compound & space group & case & functional & remark & result \\
\hline
reaction Al(CH3)3* → Al(CH3)2* + CH3* on Al-terminated RuAl(100) precovered with 2.5 acac per nm² & - & 1.61 nm² cell, acac: acetylacetonate & RPBE//rev-vdW-DF2 & this method puts whole depositions too far uphill & ΔE_r (each adsorbed species calculated separately) 0.31 eV \\
HfAl3 & I4/mmm & isolated [110] nanowire with a diameter of 0.48 nm, made, D0₂₂ phase, 6 atoms per 1D unit cell, Al4Hf2 & DFT-r2SCAN & partly reconstructed from the ideal cut; magnetic here, unlike the bulk, perhaps spuriously; another spin state competes & maximum atomic magnetic moment 0.46 μB; minimum local magnetic moment (negative if antiparallel to the largest) -0.02 μB; summed site magnetic moments Σm_i per 6-atom cell 0.89 μB \\
Ga-Zn-O in the amorphous phase (Ga:Zn at. ratio 1:5) & - & O atom (bonded to 4 Zn; 3.47 Å from the defect) at interstitial H (charge -1; as a hydroxyl; nearest metals Zn at 2.3 Å, Zn at 2.3 Å, Zn at 2.4 Å, Zn at 2.4 Å and Zn at 2.5 Å) & HSE06 on r2SCAN geometries & such values missed their lab check; a learned potential made the glass; it may ionize in a larger cell; metals trap two of the electrons, and in HSE06 such forms are almost never as stable as charge +1; includes a lasting rearrangement of the glass & nuclear quadrupole coupling constant C_Q of ¹⁷O 2.98 MHz \\
hydroxylated monoclinic HfO2(-111) with terminal and bridging OH densities of 2.3 and 2.3 nm⁻² respectively & - & band of the bend of OH bonded to Hf (one mode per cell) at the reacting site before the step O-H* + MoF6 → O-MoF5* + HF, 1.3 nm² supercell & rev-vdW-DF2 & not checked against measurements; other bonds also changed, which the equation doesn't show & I_IR per cell (E ⊥ surface) 23 km/mol \\
Ga-Zn-O in the amorphous phase (Ga:Zn at. ratio 1:1) & - & O atom (bonded to 2 Ga and 2 Zn; 3.02 Å from the defect) at an O vacancy holding two H (charge 0; as two H on metals; the missing O was bonded to 2 Ga and 1 Zn; nearest metals Ga at 1.8 Å, Ga at 1.9 Å, Zn at 2.4 Å, Zn at 2.6 Å and Ga at 3.4 Å) & DFT-r2SCAN & such values missed their lab check; a learned potential made the glass; includes a lasting rearrangement of the glass & nuclear quadrupole coupling constant C_Q of ¹⁷O -1.84 MHz; EFG asymmetry parameter η 0.40 \\
exchange reaction Rh(CH2CHCH2)3(g) + Zn(C2H5)2(g) → Rh(CH2CHCH2)2(C2H5)(g) + Zn(CH2CHCH2)(C2H5)(g) & - & - & r2SCAN-D4//ωB97X-D3(BJ) & not checked against measurements & ΔH of reaction at 298 K 50.2 kJ/mol \\
adsorbate-free Pt (111) facet & - & Al atom (in AlCl2; bonded to 2 Cl, and to 2 Pt of the surface) of the adsorbed product of the step AlCl3 → AlCl2* + Cl*, at a coverage of 0.94/nm² & r2SCAN ΔSCF on r2SCAN+rVV10 geometries & its lab check passed, but had no case like this; the program warned about the relaxation's electronic state; its calibration, in a metal, may not carry over; the product may have lower forms & Al 2p3/2 binding energy (referenced to the Fermi level, calibrated to one measured line) 73.15 eV \\
amorphous In-Ga oxide (In:Ga = 2:1) & - & In atom (bonded to 6 O at 2.10 to 2.38 Å), defect-free, quenched sample 4 & DFT-r2SCAN & such values missed their lab check, which had only other elements; a learned potential made the glass & indium-115 quadrupolar coupling C_Q -168 MHz; EFG asymmetry parameter η 0.64 \\
otherwise clean GaP(001)-2×4 with mixed dimers & - & reaction PH3(g) + Cl* → PH2* + HCl(g) (exchange with a surface group; the molecule's H atom bonds to the surface group's Cl atom, and the rest of the molecule stays on the surface) at a surface Ga atom, H adsorbed on a neighboring P atom, simulation cell of 2.36 nm² & HSE06-D3(BJ)//r2SCAN+rVV10 & not checked against measurements & reactant E_ad (negative for exothermic adsorption) -0.84 eV; net energy change from isolated reactants to isolated products 0.55 eV; pre-desorption reaction energy E_rxn (vs. separated reactants) 0.27 eV; desorption energy E_des of the gaseous product 0.28 eV \\
gaseous GeMe2Br2 & - & name: dibromodimethylgermane & binary-encounter-Bethe (BEB) theory on Hartree-Fock orbitals with an ωB97M-V threshold & this method missed its lab check & maximum of the total ionization cross section σ_ion(E) for electron collisions 16.6 Å² \\
a single Al adatom on Ag(111) under 3% of biaxial compression & - & - & r2SCAN+rVV10 & not checked against measurements & E_d (hopping, easiest direction) 0.057 eV; barrier for replacement of a surface-layer atom by the adatom (exchange process) 0.638 eV \\
N diffusion along the coincidence interface of Cu(111) with N-terminated TiN(111) & - & 4:3 supercell match, relative rotation 30°, with the strain (-2.4% and -2.4%) applied to TiN & DFT-r2SCAN & this method missed its lab check; an idealized interface & E_m(N_i) along [-101] 1.02 eV; E_m(N_i) along [1-21] 1.02 eV \\
AlRh & Pm-3m & Ti_Al, Δμ_i ≤ 0 and vacancy E_f ≥ 0 as the only bounds on the rich limits, no limits from other compounds & optB86b-vdW on r2SCAN geometries & not checked against measurements & solution energy of Ti under Rh-rich conditions, relative to bulk Ti -1.59 eV; solution energy of Ti under Al-rich conditions, relative to bulk Ti 0.14 eV \\
unsupported (-111) nanosheet comprising 6 cationic layers of m-HfO2 (P21/c) & - & with 2 H2O taken up on each face, doped with 1 Si for Hf per 44 Å² cell, dopants in the middle layers & r2SCAN+rVV10 & not checked against measurements & mean Si ECoN 5.3; mean Si bond distance 1.813 Å; average atoms-in-molecules (AIM) charge on silicon 3.20 e; average change in bond vectors far from the dopants 0.04 Å \\
Cu & Fm-3m & Ru-Ti pair (Ru on Cu's site and Ti on Cu's site), 108-site supercell & PBEsol on rescaled r2SCAN geometries & the same calculation in r2SCAN missed its lab check on indium's pairs in Cu and Ag; the interaction reaches far, so further shells and periodic images may matter & binding energy of the lowest-energy configuration found (positive = attractive) 0.762 eV \\
Al3Ni2 & P-3m1 & Re_Ni & PBEsol on r2SCAN geometries & not checked against measurements & defect formation energy of dissolved Re, chemical potentials fixed by bulk Re and bulk Ni 2.45 eV \\
non-crystalline In–Ga–Zn oxide with [In]:[Ga]:[Zn] = 2:1:2 & - & O atom (bonded to 2 In, 1 Ga and 1 Zn at 1.85 to 2.30 Å), quenched structure 5, no defects & DFT-r2SCAN & such values missed their lab check; a learned potential made the glass & nuclear quadrupole coupling constant C_Q of ¹⁷O -3.48 MHz; EFG asymmetry parameter η 0.59 \\
gaseous RuH2Cl & - & name: chlorodihydridoruthenium & G0W0@ωB97X-D3(BJ)//ωB97X-D3(BJ) & not checked against measurements; a species has a lower, rearranged form & electron binding energy of occupied level 7, numbered downward from the highest with degenerate levels taken together 11.9 eV; electron binding energy of occupied level 8, numbered downward from the highest with degenerate levels taken together 12.0 eV; electron binding energy of occupied level 9, numbered downward from the highest with degenerate levels taken together 12.3 eV; electron binding energy of occupied level 10, numbered downward from the highest with degenerate levels taken together 12.3 eV; electron binding energy of occupied level 11, numbered downward from the highest with degenerate levels taken together 12.4 eV; electron binding energy of occupied level 12, numbered downward from the highest with degenerate levels taken together 12.4 eV \\
TaN & P-6m2 & (10-10) cleavage through a layer of substitutional Ru on Ta sites, WC-type lattice, Ru density 2.95 nm⁻² or 1 in 4 primitive plane cells, charge-neutral cell, cut between atomic layers 1.70 Å apart, exposing N on one side and Ta on the other & r2SCAN+rVV10 on r2SCAN geometries & not checked against measurements; r2SCAN probably overstates the clean faces' magnetism; the clean faces are a reconstruction, which may need heat to form & change in relaxed work of separation per Ru atom (bulk-to-surface segregation energy, negative if embrittling) -0.74 eV; relative change in relaxed work of separation with respect to the pure crystal -7.1 %; relaxed cleavage energy (sum over both faces) 4.59 J m-2 \\
GaN capped with SiO2 on its polar surfaces & - & Si atom (bonded to 4 O at 1.61 to 1.63 Å; 2.9 Å from the defect's centre; 5.3 Å into the amorphous SiO2 from the interface at the N face (000-1) of GaN) at an O vacancy (charge +2; 2.7 Å into the amorphous SiO2 from the interface at the N face (000-1) of GaN) in a stack & DFT-HSE06 & one small model of the interface & Si IAO charge (ground state) 1.83 e \\
interstitial H in the GeO2/Ge(110) interface region & - & distance to interface 2 = 5.6 Å, in a-GeO2, CN(O) = 1 at q = +1, CN(O) = 1 at q = -1 & TASK & one site in one model; its rebonding leaves an atom further out short of a bond; the H stays a proton, with its electrons on the stack's own atoms; the same calculation in HSE06 missed its lab check & effective U for charge state 0 -0.30 eV \\
alpha-Al2O3 & - & Hf_Al-O_i pair, charge +2, C1 symmetry, local vibrational mode: the only one, mainly a stretch of O-O & PBEsol at r2SCAN's lattice & its lab check passed, but had no case like this & mode frequency (harmonic) 1019 cm-1 \\
bare β-Ga2O3(010) & - & ordered monolayer of the alcohol C18H38O (R-OH → RO* + H*, R = octadecyl, H* on a surface anion), 1.46 molecules per nm², 1 per cell & BEEF-vdW on rev-vdW-DF2 geometries & not checked against measurements; the uncoated surface has a lower, rebuilt form; includes a rearrangement of the surface & average reaction energy per adsorbate (uncoated surface and gas as reference, negative = favourable) -3.58 eV \\
reaction Al(CH3)(Cp)* → Al(CH3)* + (Cp)* on Al-terminated NiAl(100) & - & - & harmonic transition-state theory on r2SCAN+rVV10//rev-vdW-DF2 & the same calculation in rev-vdW-DF2 missed its lab check on barriers; an adsorbate's ring lies on the surface, and has nearly left its metal; no saddle, as the path falls straight to the products & log10 k_f(200 °C) in s⁻¹ 13.0; log10 k_f(300 °C) in s⁻¹ 13.1; log10 k_f(400 °C) in s⁻¹ 13.1 \\
Ta2N & P-31m & gallium impurity atoms dissolved, Δμ_i ≤ 0 and vacancy E_f ≥ 0 as the only bounds on the rich limits, no limits from other compounds & optB86b-vdW on r2SCAN geometries & the same calculation in r2SCAN missed its lab check & equilibrium activation energy Q for diffusion via Ta vacancies in the Ta-rich limit, measured from its lowest-energy site 5.82 eV; activation energy for Ta-vacancy-mediated diffusion at equilibrium under N-rich conditions, referenced to the most stable site 4.28 eV \\
fluorinated ZnO(10-10) (wurtzite) with F at 11.9 per nm² & - & surface O atom (bonded to Zn, and to W of the adsorbate; 0.2 Å above the adsorbate-free surface's top heavy atom) beside reacted WF6 (split into F5W (on O and Zn) and F (on Zn)), at a coverage of 0.75/nm² & r2SCAN ΔSCF on r2SCAN+rVV10 geometries & its lab check passed, but had no case like this; the surface is metastable, as it has a lower form; other products may be lower; less sure, as electrons probably drifted into a level that the hole pulls down & O 1s BE (vs. E_vac of the adsorbate-free surface, one-point calibration to experiment) 538.72 eV; binding energy offset of the oxygen 1s photoemission peak from the substrate's own peak 1.54 eV; O 1s core-level shift from the substrate line (final-state part only) 0.52 eV \\
interfacial Y in the Mo(110)/Al2O3(0001) coincidence interface (alpha polymorph of Al2O3, Al-terminated) & - & interfacial solute density of one atom per 0.77 nm², 11:4 surface cells in coincidence at 7.1°, Al2O3 side strained by 2.4% and -3.9% & DFT-r2SCAN & not checked against measurements; an idealized interface, with no sites tried inside the Al2O3; the cell's two interfaces act on each other across the thin layer & ΔE_seg (free surface) for a solute moving from a bulk Mo substitutional site onto the Mo fracture surface, negative if bound -3.49 eV \\
freestanding (101)-oriented tetragonal Hf0.5Zr0.5O2 (P42/nmc) thin film with a thickness of 6 cation layers & - & indexing cell 3.6 × 3.6 × 5.2 Å, Hf–Zr alternating-plane order, bare faces, 2 In-for-Hf and 1 O vacancy per 45 Å² cell, dopants in the second cation layer from the surface & r2SCAN+rVV10 & not checked against measurements; the doped film is only metastable; the k-mesh can miss a band edge & depth of the valence band maximum below the vacuum level of the face near the dopants 6.16 eV; ionization potential on the side away from the dopants 7.15 eV; χ (dopant-side surface) 2.30 eV; electron affinity (EA) at the face farther from the dopants 3.28 eV; calculated VBM–CBM gap (counting any surface states) 3.87 eV \\
a single Au adatom on monolayer MoSe2 & - & unreacted with the surface & DFT-PBEsol & the same calculation in r2SCAN+rVV10 missed its lab check & single-atom adsorption strength relative to the gas-phase atom (higher = more strongly bound) 1.11 eV \\
near-interface Si dangling bond (three N neighbours) with an extra H, Si3N4 on polar-face Al0.25Ga0.75N & - & depth 1.0 Å in a-Si3N4 from interface 2 with the N face (000-1) of Al0.25Ga0.75N & DFT-r2SCAN & one site in one model; a lower structure may be missing; not checked against measurements & reaction energy ΔE of passivation by atom exchange with H2 molecules, for a Fermi level in the middle of the Al0.25Ga0.75N band gap (ΔE < 0 if exothermic) -0.53 eV \\
bare TiO2(110) in the rutile structure & - & ordered monolayer of the sulfonic acid C12H26O3S (R-SO3H → RSO3* + H*, R = dodecyl, H* on a surface anion) & rev-vdW-DF2 & this kind of calculation missed its lab check; sensitive to the slab's thickness; at one density or more, not every molecule is bonded to the surface; at one density or more, protons moved, so the layer isn't quite the equation's product & packing density with the lowest energy per molecule among 2.61, 3.49 and 5.23 2.61 molecules/nm² \\
the reaction Co(iPr-amd)2(g) + 2/3 Si3H8(g) → CoSi2(s) + 2 HiPr-amd(g) + 5/3 H2(g) & - & HiPr-amd: N,N'-diisopropylacetamidine, iPr-amd: N,N'-diisopropylacetamidinate & ωB97M(2) with measured sublimation enthalpies and rev-vdW-DF2's formation energy of the solid & the same calculation in ωB97M-V missed its lab check & ΔH_rxn(298 K) -2.96 eV \\